Calculated properties

beta-Ga2O3, Li at an interstitial site, Cs-symmetric defect, net charge +1 by RPBE at r²SCAN's lattice => minimum Li-O bond distance at the defect site 1.734 Å